First-principles data

In4AlPAs4 in Imm2, no. 44 was studied in DFT-r2SCAN, where its calculated lowest direct bandgap equals 0.650 eV.
Within rVV10, Sn2SiS3Se3 in P3m1 (on the lattice of Sn2GeS3Se3) is found to have a calculated lowest direct bandgap of 0.564 eV.
In2Si2O7 in C2/m, no. 12 (+2% [001] uniaxial strain, lateral dimensions fixed) was studied in SOGGA, where its calculated lowest direct bandgap equals 2.736 eV.
Within vdW-DF-C09, ZrSe2Br2 in C2/m, no. 12 is found to have a calculated lowest direct bandgap of 0.800 eV.
P2Se3 in P-3m1, no. 164 was studied in HSE06+D3(BJ), where its calculated lowest direct bandgap equals 0.635 eV.
SrCaAuSb in F-43m, no. 216 was studied in GW (G0W0 from HSE06), where its calculated lowest direct bandgap equals 0.754 eV.
CaMgSeS in Amm2, no. 38 was studied in DFT-PBEsol, where its calculated lowest direct bandgap equals 2.600 eV.
InSCl in P21/m was studied in HSE06+D3, where its calculated lowest direct bandgap equals 3.402 eV.
In2Al2P3As in R3m, no. 160 was studied in DFT-HSE06, where its calculated lowest direct bandgap equals 1.751 eV.
K3RbBeP2 in R3m, no. 160 was studied in LDA+SOC, where its calculated lowest direct bandgap equals 0.983 eV.
Sr2AgAuO4 in C2/m, no. 12 (under biaxial strain of -0.5% in the (100) plane) was studied in DFT-HSE06, where its calculated lowest direct bandgap equals 1.864 eV, its strain energy per atom equals 0.349 meV/atom and its average in-plane stress (tensile positive) equals -0.693 GPa.
Within DFT-HSE06, LiAgGa2Te4 in I-4, no. 82 (+3.6% [110] uniaxial strain, lateral dimensions fixed) is found to have a calculated lowest direct bandgap of 1.775 eV, a strain energy per atom of 6.888 meV/atom and a uniaxial tensile stress (negative in compression) of 1.952 GPa.